First-principles data

C4H20MnN2O10S2 (P-1, no. 2) by r2SCAN+U+rVV10 => field gradient Vzz (N) -3.18 ×10²¹ V/m², field gradient's asymmetry (N) 0.87, quadrupole coupling size (N) 1.57 MHz, highest NQR line (N) 1.52 MHz, field gradient Vzz (Mn) 0.78 ×10²¹ V/m², field gradient's asymmetry (Mn) 0.96
La2Ag4ZnAl3 (P-4m2) by r2SCAN => field gradient Vzz (La) 5.68 ×10²¹ V/m², field gradient's asymmetry (La) 0.30, quadrupole coupling size (La) 28.3 MHz, highest NQR line (La) 6.00 MHz, field gradient Vzz (Zn) 1.30 ×10²¹ V/m², field gradient's asymmetry (Zn) 0.00
Br2Cl4LiU (C2, no. 5) by r2SCAN+rVV10 => field gradient Vzz (Li) -0.039 ×10²¹ V/m², field gradient's asymmetry (Li) 0.20, quadrupole coupling size (Li) 0.038 MHz, highest NQR line (Li) 0.019 MHz, field gradient Vzz (Br) 11.3 ×10²¹ V/m², field gradient's asymmetry (Br) 0.67
La4P6Rh7 (Im-3m, no. 229) by r2SCAN => field gradient Vzz (La) 16.1 ×10²¹ V/m², field gradient's asymmetry (La) 0.00, quadrupole coupling size (La) 80.0 MHz, highest NQR line (La) 17.1 MHz, field gradient Vzz (P) 3.20 ×10²¹ V/m², field gradient's asymmetry (P) 0.00
LiS3TeTl (Cmcm, no. 63) by r2SCAN => field gradient Vzz (Te) -7.68 ×10²¹ V/m², field gradient's asymmetry (Te) 0.35
C4H4CoN2O10V4 (P21/m) by r2SCAN+rVV10 => field gradient Vzz (Co) -13.8 ×10²¹ V/m², field gradient's asymmetry (Co) 0.77, quadrupole coupling size (Co) 140 MHz, highest NQR line (Co) 28.2 MHz
CrO6RhSb (P42nm, no. 102) by r2SCAN+U => field gradient Vzz (Cr) 1.36 ×10²¹ V/m², field gradient's asymmetry (Cr) 0.54, quadrupole coupling size (Cr) 4.93 MHz, highest NQR line (Cr) 2.58 MHz, field gradient Vzz (Rh) -10.9 ×10²¹ V/m², field gradient's asymmetry (Rh) 0.23
CaGaOSr2 (P4/mmm, no. 123) by r2SCAN+rVV10 => field gradient Vzz (Sr) -4.58 ×10²¹ V/m², field gradient's asymmetry (Sr) 0.21, quadrupole coupling size (Sr) 33.8 MHz, highest NQR line (Sr) 5.61 MHz, field gradient Vzz (Ca) -7.32 ×10²¹ V/m², field gradient's asymmetry (Ca) 0.00
LaY9Si8 (P21) by r2SCAN => field gradient Vzz (La) 9.52 ×10²¹ V/m², field gradient's asymmetry (La) 0.13, quadrupole coupling size (La) 47.4 MHz, highest NQR line (La) 10.1 MHz
RbKNpBr6 (P-31c) by r2SCAN+U => field gradient Vzz (Rb) 0.91 ×10²¹ V/m², field gradient's asymmetry (Rb) 0.00, quadrupole coupling size (Rb) 2.95 MHz, highest NQR line (Rb) 1.47 MHz, field gradient Vzz (K) 0.72 ×10²¹ V/m², field gradient's asymmetry (K) 0.00
Ca2CuPt2 (Immm, no. 71) by r2SCAN => field gradient Vzz (Ca) -2.62 ×10²¹ V/m², field gradient's asymmetry (Ca) 0.88, quadrupole coupling size (Ca) 2.59 MHz, highest NQR line (Ca) 0.508 MHz, field gradient Vzz (Cu) 5.72 ×10²¹ V/m², field gradient's asymmetry (Cu) 0.56
Ca2LaNaSe4 (P2/m, no. 10) by r2SCAN+rVV10 => field gradient Vzz (Na) 0.041 ×10²¹ V/m², field gradient's asymmetry (Na) 0.78, quadrupole coupling size (Na) 0.102 MHz, highest NQR line (Na) 0.056 MHz, field gradient Vzz (La) -5.65 ×10²¹ V/m², field gradient's asymmetry (La) 0.05
TlMoCl6 (R-3m) by r2SCAN+U+rVV10 => field gradient Vzz (Tl) -2.94 ×10²¹ V/m², field gradient's asymmetry (Tl) 0.00, field gradient Vzz (Mo) -14.9 ×10²¹ V/m², field gradient's asymmetry (Mo) 0.00, quadrupole coupling size (Mo) 7.90 MHz, highest NQR line (Mo) 2.37 MHz
Cu2Au8Al3 (Cmmm) by r2SCAN => field gradient Vzz (Cu) 1.27 ×10²¹ V/m², field gradient's asymmetry (Cu) 0.06, quadrupole coupling size (Cu) 6.77 MHz, highest NQR line (Cu) 3.39 MHz
In2NiSn4Y2 (Cmmm, no. 65) by r2SCAN => field gradient Vzz (In) 7.55 ×10²¹ V/m², field gradient's asymmetry (In) 0.26, quadrupole coupling size (In) 141 MHz, highest NQR line (In) 23.4 MHz
ψ-Au3In2 by r2SCAN => field gradient Vzz (In) -2.67 ×10²¹ V/m², field gradient's asymmetry (In) 0.00, quadrupole coupling size (In) 49.9 MHz, highest NQR line (In) 8.32 MHz
Sc3Cu4Sn2Si2 (Immm) by r2SCAN => field gradient Vzz (Si) 2.50 ×10²¹ V/m², field gradient's asymmetry (Si) 0.25
B4RuY (Pbam, no. 55) by r2SCAN => field gradient Vzz (Y) 3.10 ×10²¹ V/m², field gradient's asymmetry (Y) 0.51, field gradient Vzz (Ru) 5.27 ×10²¹ V/m², field gradient's asymmetry (Ru) 0.46, quadrupole coupling size (Ru) 58.6 MHz, highest NQR line (Ru) 16.9 MHz
CIrPdY2 (P4/mmm, no. 123) by r2SCAN => field gradient Vzz (Y) -13.8 ×10²¹ V/m², field gradient's asymmetry (Y) 0.52, field gradient Vzz (Pd) 2.71 ×10²¹ V/m², field gradient's asymmetry (Pd) 0.00, quadrupole coupling size (Pd) 43.3 MHz, highest NQR line (Pd) 13.0 MHz
Y3MnS6 (Cmc21) by r2SCAN => field gradient Vzz (Mn) -7.14 ×10²¹ V/m², field gradient's asymmetry (Mn) 0.75, quadrupole coupling size (Mn) 57.0 MHz, highest NQR line (Mn) 15.7 MHz
Ca2Rh5Sn4 (Fmmm) by r2SCAN => field gradient Vzz (Ca) 1.66 ×10²¹ V/m², field gradient's asymmetry (Ca) 0.44, quadrupole coupling size (Ca) 1.64 MHz, highest NQR line (Ca) 0.345 MHz, field gradient Vzz (Sn) -19.4 ×10²¹ V/m², field gradient's asymmetry (Sn) 0.63
C6H8N2O4 (P21/c, no. 14) by r2SCAN+rVV10 => field gradient Vzz (N) -9.04 ×10²¹ V/m², field gradient's asymmetry (N) 0.48, quadrupole coupling size (N) 4.47 MHz, highest NQR line (N) 3.88 MHz
N2Sc3 (R-3m, no. 166) by r2SCAN => field gradient Vzz (N) 0.41 ×10²¹ V/m², field gradient's asymmetry (N) 0.00, quadrupole coupling size (N) 0.202 MHz, highest NQR line (N) 0.152 MHz
RbAcMo2O8 (P4/nnc) by r2SCAN => field gradient Vzz (Mo) -4.89 ×10²¹ V/m², field gradient's asymmetry (Mo) 0.00, quadrupole coupling size (Mo) 2.60 MHz, highest NQR line (Mo) 0.781 MHz, field gradient Vzz (O) 2.28 ×10²¹ V/m², field gradient's asymmetry (O) 0.82